Relaxed structures from a DFT study of Al on C's site next to interstitial C in C (Fd-3m)

They can include metastable forms and reference structures, such as a clean host or a free molecule. Learned potentials proposed many of the starting structures, and made any amorphous part.

A periodic cell (AlC256, net moment 1 μB), relaxed in HSE06:
257
Lattice="-7.0907 7.0907 7.0907 7.0907 -7.0907 7.0907 7.0907 7.0907 -7.0907" pbc="T T T"
C 6.207 6.198 -6.199
C 7.092 5.315 -5.312
C 5.323 7.09 -5.313
C 4.435 6.205 -4.435
C 7.969 6.197 -4.41
C 6.195 7.972 -4.404
C 4.412 9.749 -4.399
C 7.09 3.543 -3.545
C 5.318 5.316 -3.548
C 8.851 5.323 -3.536
C 3.554 7.1 -3.548
C 7.083 7.085 -3.53
C 5.31 8.862 -3.527
C 3.537 10.629 -3.529
C 9.753 2.658 -2.656
C 4.429 4.425 -2.672
C 7.975 4.426 -2.656
C 6.2 6.197 -2.655
C 4.429 7.977 -2.652
C 2.653 9.747 -2.652
C 3.525 1.787 -1.788
C 7.087 1.777 -1.772
C 5.31 3.54 -1.781
C 8.865 3.541 -1.773
C 3.528 5.306 -1.784
C 7.087 5.308 -1.775
C 1.777 7.096 -1.774
C 5.31 7.081 -1.772
C 3.542 8.862 -1.768
C 10.61 1.753 -1.731
C 2.614 0.921 -0.891
C 6.196 0.893 -0.889
C 9.726 0.891 -0.856
C 4.415 2.657 -0.893
C 7.974 2.656 -0.888
C 2.611 4.394 -0.909
C 6.196 4.417 -0.897
C 0.89 6.213 -0.881
C 4.419 6.19 -0.891
C 7.979 6.193 -0.895
C 2.658 7.977 -0.884
C 6.2 7.968 -0.89
C 4.427 9.75 -0.886
C 2.654 11.523 -0.889
C 0.788 2.698 -0.323
C 0.013 -0.01 0.009
C 3.522 0.02 -0.003
C 7.084 0.01 -0.004
C 10.637 -0.003 0.007
C 5.306 1.774 -0.004
C 8.85 1.774 0.011
C 3.519 3.527 -0.003
C 7.086 3.533 -0.011
C 1.75 5.309 0.009
C 5.309 5.295 -0.019
C 8.867 5.305 -0.01
C 0.002 7.098 0.009
C 3.542 7.086 0.001
C 7.093 7.075 -0.019
C 1.767 8.866 -0.004
C 5.315 8.859 -0.006
C 0.004 10.632 -0.002
C 1.771 12.408 0
C 1.771 1.764 0.144
C -0.075 3.642 0.235
C 2.648 -0.879 0.89
C 6.198 -0.872 0.874
C 9.752 -0.881 0.882
C 4.422 0.894 0.889
C 7.968 0.897 0.884
C 11.531 0.885 0.889
C 6.196 2.655 0.881
C 9.75 2.656 0.89
C 4.416 4.423 0.879
C 7.978 4.408 0.868
C -0.885 6.23 0.916
C 2.656 6.199 0.889
C 6.199 6.167 0.851
C 0.889 7.981 0.892
C 4.436 7.974 0.884
C -0.878 9.748 0.882
C 2.646 9.75 0.874
C 0.885 11.522 0.887
C 0.88 0.853 0.956
C -0.942 2.677 0.99
C 2.678 2.657 0.953
C 0.872 4.498 0.994
C 7.096 5.278 1.74
C 5.336 7.055 1.736
C 3.539 -1.76 1.768
C 1.766 -0.019 1.809
C 5.313 0.005 1.77
C 8.863 0.019 1.756
C -0.017 1.766 1.826
C 3.558 1.773 1.806
C 7.084 1.773 1.771
C 10.638 1.775 1.777
C 5.31 3.536 1.768
C 8.866 3.536 1.769
C -1.813 3.551 1.833
C 1.775 3.562 1.825
C 3.542 5.314 1.777
C -0.005 5.367 1.837
C -1.773 7.104 1.784
C 1.775 7.096 1.783
C 0.003 8.866 1.776
C 3.538 8.881 1.761
C -1.761 10.63 1.763
C 1.769 10.64 1.774
C 7.983 -0.852 2.626
C 6.203 4.416 2.646
C 8.011 6.125 2.61
C 2.637 -2.632 2.665
C 4.429 -0.88 2.658
C 2.66 0.882 2.679
C 6.201 0.891 2.658
C 9.752 0.891 2.655
C 0.882 2.661 2.692
C 4.438 2.656 2.675
C 7.976 2.654 2.656
C -0.898 4.445 2.695
C 2.661 4.437 2.686
C 9.757 4.414 2.661
C -2.659 6.206 2.663
C 0.884 6.231 2.696
C 4.436 6.198 2.659
C -0.886 7.985 2.668
C 2.667 7.982 2.668
C 0.888 9.751 2.661
C -0.885 11.518 2.658
C 7.14 6.974 3.443
C 3.524 -3.509 3.533
C 7.139 -3.468 3.474
C 5.323 -1.764 3.542
C 8.894 -1.704 3.485
C 7.094 0.009 3.538
C 8.863 1.773 3.544
C 7.09 3.537 3.54
C 5.316 5.3 3.538
C 8.878 5.286 3.532
C -1.775 8.868 3.542
C 1.776 8.866 3.55
C 3.548 -0.001 3.554
C 1.772 1.77 3.563
C 5.323 1.772 3.551
C -0.009 3.548 3.569
C 3.549 3.543 3.559
C -1.78 5.326 3.563
C 1.763 5.318 3.568
C -0.001 7.108 3.565
C 3.53 7.069 3.568
C 8.033 -2.551 4.313
C 4.443 -2.648 4.434
C 2.661 -0.889 4.436
C 6.211 -0.879 4.431
C 9.759 -0.868 4.418
C 0.884 0.881 4.441
C 4.438 0.886 4.434
C 7.979 0.889 4.43
C -0.892 2.658 4.444
C 2.661 2.657 4.44
C 6.208 2.655 4.433
C -2.665 4.433 4.441
C 0.879 4.432 4.444
C 4.433 4.423 4.436
C 7.979 4.419 4.426
C -0.893 6.215 4.442
C 2.643 6.188 4.441
C 6.208 6.17 4.412
C -2.669 7.982 4.426
C 0.885 7.986 4.442
C -0.891 9.749 4.429
C 4.332 7.864 4.569
C 6.523 -4.151 4.691
C 8.891 -3.517 5.078
C 3.554 -1.771 5.324
C 7.112 -1.753 5.318
C 1.776 -0.006 5.318
C 5.324 0.002 5.32
C -0.004 1.768 5.322
C 3.553 1.77 5.316
C 7.093 1.773 5.317
C -1.778 3.547 5.324
C 1.77 3.543 5.322
C 5.323 3.54 5.319
C 8.859 3.541 5.319
C -3.55 5.32 5.318
C -0.006 5.324 5.324
C 3.542 5.305 5.326
C 7.091 5.304 5.312
C -1.784 7.103 5.316
C 1.766 7.093 5.328
C 7.741 -4.363 5.447
C 5.338 -3.498 5.387
C 5.293 7.028 5.354
C 4.439 -4.435 6.223
C 2.665 -2.666 6.202
C 4.436 -0.878 6.211
C 2.67 0.884 6.193
C 6.21 0.888 6.205
C 0.886 2.657 6.199
C 4.438 2.656 6.202
C 7.976 2.657 6.203
C -0.894 4.44 6.202
C 2.658 4.426 6.205
C 6.208 4.423 6.205
C -2.674 6.224 6.196
C 0.881 6.209 6.206
C 4.433 6.164 6.233
C 7.977 6.196 6.199
C 6.215 7.941 6.193
C 6.204 -2.608 6.286
C 5.336 -5.306 7.099
C 3.55 -3.544 7.1
C 5.315 -1.738 7.127
C 3.551 0 7.084
C 1.789 1.767 7.066
C 5.325 1.772 7.087
C -0.003 3.548 7.082
C 3.552 3.542 7.085
C -3.551 3.551 7.083
C -1.785 5.343 7.073
C 1.773 5.322 7.085
C 5.322 5.298 7.104
C 0.917 0.877 7.93
C -2.663 4.464 7.944
C 4.426 -2.654 7.998
C 2.668 -0.899 7.961
C 4.439 0.887 7.969
C -0.889 2.657 7.96
C 2.668 2.656 7.959
C 0.886 4.437 7.963
C 4.441 4.422 7.976
C 1.787 -0.026 8.829
C 0.038 1.744 8.803
C 3.556 1.769 8.841
C -1.792 3.589 8.815
C 1.783 3.551 8.836
C 0.001 5.338 8.841
C 3.556 5.322 8.848
C 3.544 -1.775 8.868
C -0.746 0.747 9.611
C 2.672 0.867 9.708
C 0.902 2.651 9.704
C 4.45 2.657 9.723
C -2.741 2.792 9.655
C 2.676 4.445 9.716
C -0.895 4.456 9.714
C 3.544 -0.003 10.627
C 1.791 1.742 10.565
C 3.574 3.544 10.584
Al -1.667 1.809 10.705
C 0.902 0.764 11.382
C 2.698 2.653 11.425
C 2.663 -0.897 11.513
C -0.028 1.532 12.189
C 1.765 -0.015 12.389

A periodic cell (AlC256, charge -1, net moment 2 μB), relaxed in r2SCAN:
257
Lattice="-7.1201 7.1201 7.1201 7.1201 -7.1201 7.1201 7.1201 7.1201 -7.1201" pbc="T T T"
C 5.327 7.041 -5.314
C 8.002 6.232 -4.458
C 6.211 8.013 -4.469
C 4.445 6.183 -4.425
C 7.115 3.559 -3.557
C 3.563 7.109 -3.561
C 7.11 7.125 -3.573
C 3.553 3.545 -3.545
C 5.334 5.318 -3.546
C 9.705 2.783 -2.755
C 2.662 2.664 -2.658
C 6.23 2.669 -2.663
C 4.448 4.437 -2.659
C 7.986 4.476 -2.667
C 2.672 6.229 -2.669
C 6.219 6.234 -2.673
C 4.45 8.009 -2.676
C 2.682 9.784 -2.678
C 3.554 1.78 -1.773
C 7.123 1.78 -1.773
C 1.771 3.56 -1.772
C 5.339 3.554 -1.774
C 8.876 3.598 -1.794
C 3.561 5.337 -1.778
C 7.105 5.356 -1.785
C 1.794 7.134 -1.782
C 5.336 7.123 -1.785
C 3.567 8.9 -1.785
C 1.795 10.665 -1.787
Al 10.779 1.773 -1.681
C 2.664 0.889 -0.889
C 6.228 0.89 -0.882
C 0.877 2.678 -0.867
C 4.447 2.667 -0.888
C 8.011 2.668 -0.89
C 2.672 4.455 -0.887
C 6.228 4.45 -0.892
C 4.452 6.231 -0.892
C 0.915 6.264 -0.891
C 2.682 8.017 -0.893
C 6.224 8.012 -0.894
C 0.899 9.783 -0.893
C 4.452 9.787 -0.892
C 2.681 11.557 -0.891
C 0.915 13.303 -0.894
C 12.336 1.182 -0.124
C 3.554 0.003 -0.004
C 1.77 1.782 0
C 5.338 1.778 -0.001
C 8.875 1.751 0.031
C 3.56 3.557 -0.004
C 7.123 3.557 -0.003
C 0.074 3.672 0.024
C 5.341 5.336 -0.006
C 1.811 5.378 0.004
C 0.013 7.142 0.003
C 3.572 7.128 -0.001
C 1.789 8.902 0
C 5.339 8.899 -0.001
C 0.005 10.665 -0.003
C 1.794 12.438 -0.006
C 0.025 14.161 -0.013
C 11.495 0.672 0.909
C 0.871 0.893 0.872
C 4.446 0.892 0.885
C 7.984 0.885 0.918
C 2.667 2.672 0.889
C 6.229 2.663 0.885
C 9.804 2.675 0.877
C 4.451 4.439 0.878
C 0.942 4.518 0.898
C 8.013 4.452 0.883
C 2.691 6.247 0.888
C 6.232 6.226 0.882
C -0.879 6.266 0.902
C 0.899 8.02 0.893
C 4.457 8.01 0.888
C 2.676 9.789 0.89
C 0.896 11.555 0.887
C -0.886 13.297 0.895
C -0.781 2.9 1
C 10.704 1.759 1.745
C 3.555 -1.764 1.765
C 1.766 0.005 1.77
C 5.334 0.007 1.774
C 8.887 -0.025 1.79
C -0.006 1.813 1.774
C 3.555 1.78 1.774
C 7.109 1.773 1.789
C 5.342 3.545 1.766
C 1.791 3.575 1.782
C 8.91 3.559 1.776
C 3.57 5.327 1.763
C 7.124 5.331 1.772
C 0.017 5.382 1.798
C -1.777 7.142 1.793
C 1.794 7.134 1.787
C 5.347 7.111 1.769
C -0.004 8.905 1.777
C 3.566 8.9 1.783
C -1.783 10.665 1.785
C 1.782 10.679 1.775
C 0.001 12.436 1.782
C -1.756 3.672 1.855
C 2.673 -2.644 2.647
C 6.235 4.422 2.649
C 4.453 6.192 2.639
C 6.223 -2.668 2.673
C 4.446 -0.871 2.655
C 8.003 -0.898 2.679
C 2.661 0.895 2.661
C 6.223 0.893 2.671
C 9.797 0.879 2.661
C -2.647 2.678 2.657
C 0.894 2.68 2.675
C 4.448 2.663 2.662
C 8.017 2.663 2.664
C 2.677 4.448 2.669
C -0.882 4.518 2.722
C -2.672 6.264 2.695
C 0.902 6.251 2.683
C -0.887 8.02 2.679
C 2.683 8.013 2.676
C -2.674 9.783 2.68
C 0.878 9.786 2.658
C 4.45 9.788 2.671
C -0.893 11.555 2.676
C 3.546 -3.522 3.536
C 5.336 -1.747 3.542
C 7.129 3.543 3.55
C 5.35 5.288 3.526
C 3.587 7.079 3.533
C 7.13 7.095 3.548
C 7.115 -3.561 3.571
C 1.773 -1.766 3.553
C 8.899 -1.787 3.567
C 3.553 0.012 3.551
C 7.12 0.008 3.558
C -1.78 1.782 3.551
C 1.776 1.785 3.557
C 5.336 1.777 3.557
C 8.91 1.775 3.55
C 3.56 3.547 3.553
C -3.553 3.56 3.552
C 0.001 3.575 3.571
C 1.784 5.34 3.565
C -1.776 5.378 3.592
C -3.562 7.134 3.575
C 0.007 7.134 3.575
C -1.781 8.902 3.57
C 1.771 8.922 3.552
C 4.593 7.851 4.329
C 4.45 -2.606 4.42
C 2.661 -0.869 4.442
C 6.236 -0.864 4.444
C 0.881 0.895 4.441
C 4.446 0.897 4.445
C 8.019 0.894 4.444
C -0.892 2.672 4.447
C 2.666 2.664 4.446
C 6.234 2.66 4.443
C 4.45 4.419 4.436
C 8.028 4.422 4.444
C 6.265 6.128 4.404
C 6.217 -4.445 4.464
C 8.011 -2.663 4.457
C 0.889 4.448 4.457
C -2.667 4.455 4.453
C -4.449 6.229 4.453
C -0.892 6.247 4.471
C 2.674 6.212 4.454
C -2.673 8.017 4.462
C 0.895 8.013 4.464
C 5.389 6.962 5.244
C 5.374 -3.408 5.312
C 3.551 -1.74 5.332
C 7.15 -1.727 5.339
C 1.77 0.012 5.333
C 5.341 0.017 5.337
C -0.007 1.78 5.335
C 3.556 1.779 5.336
C 7.127 1.779 5.335
C 1.772 3.547 5.34
C 5.342 3.541 5.333
C -1.785 3.557 5.34
C -3.559 5.337 5.342
C 3.551 5.294 5.331
C 7.145 5.287 5.324
C -5.341 7.109 5.343
C 7.085 -5.361 5.364
C -0.017 5.326 5.35
C -1.781 7.128 5.353
C 1.753 7.079 5.368
C 2.64 -2.606 6.231
C 6.283 -2.569 6.22
C 0.875 -0.871 6.227
C 4.45 -0.859 6.23
C 2.665 0.897 6.226
C 6.235 0.899 6.229
C 0.881 2.663 6.228
C 4.447 2.66 6.227
C -0.902 4.439 6.231
C 2.656 4.419 6.231
C 6.237 4.419 6.224
C 4.432 6.144 6.212
C -2.673 6.231 6.233
C 0.858 6.192 6.233
C 6.249 7.792 6.155
C 4.548 -4.044 6.328
C 2.548 7.851 6.374
C 1.761 -1.747 7.117
C 5.351 -1.721 7.132
C -0.006 0.007 7.114
C 3.556 0.017 7.121
C 1.776 1.777 7.117
C 5.339 1.781 7.119
C -0.015 3.545 7.122
C 3.553 3.541 7.122
C -3.554 3.554 7.119
C -1.786 5.336 7.122
C 1.746 5.288 7.131
C 5.336 5.294 7.116
C -0.011 7.111 7.128
C 5.425 -4.664 7.205
C 3.532 -3.408 7.154
C 3.464 6.962 7.169
C 2.663 -0.864 8.016
C 0.891 0.893 8.004
C 4.448 0.899 8.015
C -0.895 2.663 8.009
C 2.663 2.66 8.014
C 6.228 2.662 8.008
C 0.868 4.422 8.015
C 4.443 4.419 8.017
C -2.673 4.45 8.009
C 2.624 6.128 8.045
C -4.453 6.234 7.999
C -0.898 6.226 8.013
C 4.44 -2.569 8.063
C 3.559 -1.727 8.931
C 1.778 0.008 8.9
C 0.009 1.773 8.889
C 3.555 1.779 8.908
C 1.77 3.543 8.91
C -1.784 3.557 8.903
C -0.009 5.331 8.904
C 3.544 5.287 8.925
C 2.677 -2.663 9.791
C 0.898 -0.898 9.783
C -0.863 0.885 9.765
C 2.664 0.894 9.799
C 0.884 2.663 9.797
C 2.663 4.422 9.808
C 1.786 -1.787 10.679
C -1.75 1.751 10.655
C 1.77 1.775 10.691
C 0.881 0.879 11.577

A periodic cell (AlC256, charge -1, net moment 2 μB), relaxed in HSE06:
257
Lattice="-7.0907 7.0907 7.0907 7.0907 -7.0907 7.0907 7.0907 7.0907 -7.0907" pbc="T T T"
C 5.306 7.016 -5.292
C 4.427 6.16 -4.406
C 7.969 6.208 -4.439
C 6.187 7.981 -4.45
C 7.081 7.097 -3.557
C 3.539 3.532 -3.529
C 7.087 3.546 -3.542
C 5.313 5.298 -3.53
C 3.549 7.082 -3.545
C 6.205 2.659 -2.652
C 9.664 2.775 -2.744
C 7.954 4.46 -2.655
C 2.662 6.205 -2.657
C 6.193 6.211 -2.661
C 4.433 7.978 -2.664
C 2.671 9.745 -2.666
C 2.651 2.654 -2.646
C 4.43 4.42 -2.647
C 3.54 1.774 -1.764
C 7.094 1.774 -1.765
C 1.764 3.547 -1.764
C 5.317 3.541 -1.766
C 8.839 3.586 -1.784
C 3.547 5.317 -1.77
C 7.076 5.336 -1.776
C 1.788 7.107 -1.774
C 5.314 7.095 -1.777
C 3.553 8.865 -1.777
C 1.788 10.622 -1.778
Al 10.737 1.765 -1.671
C 2.653 0.887 -0.885
C 6.203 0.888 -0.878
C 0.873 2.668 -0.863
C 4.43 2.657 -0.883
C 7.979 2.659 -0.885
C 2.661 4.438 -0.882
C 6.203 4.434 -0.888
C 0.912 6.24 -0.887
C 4.434 6.207 -0.888
C 2.671 7.985 -0.888
C 0.896 9.744 -0.889
C 0.911 13.251 -0.89
C 12.277 1.181 -0.131
C 3.54 0.004 -0.003
C 7.081 -0.008 0.008
C 8.837 1.747 0.032
C 1.764 1.776 0.001
C 5.317 1.773 0
C 3.545 3.543 -0.004
C 7.094 3.544 -0.002
C 0.075 3.658 0.024
C 5.32 5.316 -0.004
C 1.804 5.358 0.004
C 0.013 7.113 0.004
C 3.558 7.101 0
C 1.783 8.867 0.001
C 0.005 10.623 -0.002
C 1.787 12.388 -0.004
C 0.026 14.107 -0.011
C 6.197 -0.889 0.89
C 11.444 0.673 0.908
C 0.868 0.891 0.87
C 4.428 0.89 0.882
C 7.952 0.883 0.915
C 2.656 2.663 0.886
C 6.204 2.654 0.883
C 9.764 2.666 0.874
C 4.433 4.422 0.875
C 7.981 4.435 0.88
C 0.939 4.501 0.896
C -0.875 6.241 0.899
C 2.68 6.223 0.886
C 6.207 6.202 0.88
C 0.896 7.989 0.89
C 4.439 7.979 0.886
C 2.666 9.75 0.888
C 0.892 11.509 0.884
C -0.882 13.246 0.891
C -0.771 2.889 1.003
C 10.66 1.753 1.739
C 3.541 -1.754 1.759
C 1.76 0.006 1.764
C 5.313 0.009 1.768
C 8.852 -0.023 1.783
C -0.004 1.806 1.77
C 3.541 1.774 1.767
C 7.08 1.768 1.783
C 5.32 3.532 1.759
C 8.874 3.546 1.769
C 1.784 3.562 1.775
C -1.749 3.658 1.849
C 3.555 5.306 1.756
C 7.095 5.311 1.766
C 0.017 5.361 1.791
C -1.77 7.113 1.786
C 1.787 7.105 1.78
C 5.325 7.083 1.763
C -0.003 8.87 1.77
C 3.552 8.865 1.777
C -1.775 10.623 1.779
C 1.776 10.637 1.769
C 0.002 12.387 1.775
C 2.662 -2.631 2.636
C 4.428 -0.866 2.645
C -2.636 2.668 2.646
C 6.21 4.405 2.638
C 4.435 6.168 2.629
C 0.875 9.748 2.648
C 6.198 -2.656 2.663
C 7.97 -0.892 2.668
C 2.651 0.893 2.651
C 6.198 0.891 2.661
C 9.757 0.877 2.65
C 0.892 2.67 2.666
C 4.43 2.653 2.652
C 7.984 2.654 2.654
C 2.666 4.432 2.659
C -0.877 4.501 2.713
C -2.66 6.24 2.685
C 0.899 6.227 2.673
C -0.883 7.989 2.669
C 2.672 7.982 2.666
C -2.662 9.744 2.669
C -0.889 11.509 2.666
C 3.533 -3.505 3.522
C 1.766 -1.758 3.54
C 5.316 -1.738 3.527
C 3.539 0.013 3.537
C 7.091 0.009 3.544
C -1.772 1.776 3.537
C 1.77 1.779 3.544
C 5.315 1.772 3.543
C 8.874 1.77 3.537
C -3.537 3.547 3.538
C 3.546 3.534 3.539
C 7.1 3.531 3.536
C 5.328 5.268 3.512
C 3.571 7.051 3.518
C 7.1 7.068 3.534
C 1.764 8.886 3.538
C 7.087 -3.545 3.556
C 8.863 -1.778 3.553
C 0.002 3.562 3.557
C 1.777 5.319 3.551
C -1.769 5.358 3.578
C -3.547 7.107 3.561
C 0.007 7.105 3.56
C -1.773 8.867 3.556
C 4.578 7.817 4.308
C 6.191 -4.425 4.446
C 7.978 -2.65 4.44
C 4.432 -2.594 4.402
C 2.651 -0.864 4.424
C 6.21 -0.86 4.426
C 0.878 0.893 4.424
C 4.428 0.895 4.428
C 7.986 0.892 4.427
C -0.888 2.663 4.43
C 2.656 2.655 4.429
C 6.209 2.651 4.426
C -2.656 4.438 4.435
C 0.886 4.432 4.44
C 4.432 4.403 4.419
C 7.996 4.405 4.426
C 6.241 6.103 4.386
C -4.43 6.205 4.435
C 2.663 6.189 4.437
C -2.662 7.985 4.445
C 0.893 7.982 4.446
C -0.887 6.223 4.454
C 5.367 6.933 5.224
C 7.056 -5.338 5.342
C 5.355 -3.393 5.288
C 3.537 -1.733 5.311
C 7.122 -1.718 5.317
C 1.763 0.013 5.312
C 5.319 0.018 5.316
C -0.006 1.774 5.314
C 3.542 1.774 5.315
C 7.098 1.774 5.314
C -1.777 3.543 5.319
C 1.766 3.534 5.319
C 5.32 3.528 5.313
C -3.544 5.317 5.321
C -0.017 5.306 5.328
C 3.536 5.275 5.309
C 7.116 5.268 5.304
C -5.319 7.082 5.322
C -1.773 7.101 5.332
C 1.745 7.051 5.344
C 6.225 7.764 6.127
C 2.628 -2.594 6.205
C 6.258 -2.559 6.196
C 0.872 -0.866 6.202
C 4.432 -0.855 6.205
C -0.892 0.89 6.202
C 2.654 0.895 6.201
C 6.21 0.897 6.204
C -2.657 2.657 6.203
C 0.878 2.653 6.203
C 4.429 2.651 6.203
C -4.42 4.42 6.204
C -0.898 4.422 6.206
C 2.646 4.403 6.206
C 6.212 4.403 6.199
C 4.415 6.124 6.188
C -2.661 6.207 6.208
C 0.855 6.168 6.209
C 4.533 -4.02 6.306
C 2.534 7.817 6.351
C 3.514 -3.393 7.129
C 1.754 -1.738 7.089
C 5.329 -1.715 7.103
C -0.006 0.009 7.086
C 3.542 0.018 7.093
C -1.773 1.773 7.09
C 1.77 1.772 7.088
C 5.317 1.775 7.091
C -3.539 3.541 7.091
C -0.014 3.532 7.093
C 3.539 3.528 7.094
C -1.778 5.316 7.093
C 1.739 5.268 7.101
C 5.315 5.276 7.088
C 3.45 6.933 7.141
C 5.407 -4.64 7.18
C 4.423 -2.559 8.031
C 2.653 -0.86 7.984
C 0.888 0.891 7.971
C 4.43 0.897 7.983
C -0.891 2.654 7.977
C 2.653 2.651 7.982
C 6.203 2.653 7.976
C -2.661 4.434 7.977
C 0.865 4.405 7.983
C 4.426 4.403 7.985
C 2.612 6.103 8.014
C -4.435 6.211 7.967
C 3.544 -1.718 8.896
C 1.771 0.009 8.864
C 0.01 1.768 8.853
C 3.541 1.774 8.872
C -1.776 3.544 8.867
C 1.763 3.531 8.874
C -0.008 5.311 8.868
C 3.53 5.268 8.89
C 0.895 -0.892 9.743
C -0.858 0.883 9.725
C 2.666 -2.65 9.751
C 2.653 0.892 9.76
C -2.658 2.659 9.753
C 0.881 2.654 9.757
C 2.653 4.405 9.769
C 1.779 -1.778 10.636
C -1.741 1.747 10.611
C 1.763 1.77 10.648
C 0.877 0.877 11.53
